Simulation summary

At the GAM level, cubic VCsF3 (remark: doubtful) shows an electron band mass of 2.93 mₑ. At the DFT (PBEsol) level, monoclinic Bi2Ir2SeS in P21, monoclinic shows a polycrystalline shear modulus in the Voigt-Reuss-Hill approximation of 75.43 GPa, a Young's modulus (Voigt–Reuss–Hill average) of 191.8 GPa, a maximum zone-centre phonon frequency ω_max of the modelled cell of 311.5 cm-1, an E_mix (ref. IrBiSe and IrBiS, both P213) of 10.27 meV/atom, a Poisson's ratio from the Hill-averaged bulk and shear moduli of 0.272 and a v_L (polycrystal) of 4.367 km/s. At the r²SCAN+rVV10 level, rhombohedral Sb2S2Se in R-3m, rhombohedral (P = 1.5 GPa) shows a volume per atom of 24.3 A^3/atom. At the HISS+SOC level, hexagonal Ga5PtSc3 in P-62m, hexagonal shows a theoretical electronic band gap of 0.00 eV. At the PET-OMAD-S (machine-learned potential) level, tetragonal SnHf2Sb3 in P-4m2, tetragonal (biaxially strained by +0.75% in the (100) plane) shows a lowest zone-center optical phonon frequency (negative if imaginary) of 65.50 cm-1. At the PET-OMAD-S (machine-learned potential) level, tetragonal SnSi5 in I-4m2, tetragonal shows a bulk elastic modulus of 76 GPa. According to PET-OMAD-S+D3(BJ) (machine-learned potential), monoclinic HgTi2Cl4 in C2/m, monoclinic (P = 1 GPa) has a lowest zone-center optical phonon frequency (negative if imaginary) of 19.09 cm-1. According to DFT (PBEsol), monoclinic SrSb2 in P21/m, monoclinic has a theoretical electronic band gap of 0.00 eV. At the HSE06 hybrid DFT level, ZnSeF in C2 (+1.6% biaxial strain in the (001) plane) shows a distance from fluorine to the furthest atom in its first coordination sphere of 1.944 angstrom and an out-of-plane strain ε_⊥ for the (001) orientation of -0.649 %. According to r2SCAN meta-GGA, tetragonal Ni5Mo in P4/mmm, tetragonal has a magnetic moment per atom of 0.50 Bohr magnetons per atom. At the DFT (PBEsol) level, trigonal Cu2CaBaSi2 in P-3m1, trigonal shows a volume per atom of 21.7 A^3/atom. According to r2SCAN meta-GGA, CaPb2SnTe4 in P4/mmm has a volume per atom of 33.9 A^3/atom. According to DFT (PBEsol), tetragonal PdCoMn4Mo6 in I4/mmm, tetragonal (remark: without LO-TO splitting) has a maximum zone-center phonon frequency (no LO-TO splitting) of 343 cm-1. At the DFT (PBEsol) level, cubic ordered Mg0.75Zn0.25Te in P-43m, cubic (biaxially strained by +1.5% in the (111) plane) shows an elastic strain energy of 3.018 meV/atom and a mean in-plane stress σ_∥ (positive = tensile) of 1.000 GPa. According to DFT (PBEsol), orthorhombic Lu2LiO3H in Immm, orthorhombic has a static dielectric constant ε_0 of 31.2. At the DFT (PBEsol) level, V4Ni in C2/m (on the lattice of V4Rh) shows a lowest zone-center optical phonon frequency (negative if imaginary) of 128.6 cm-1.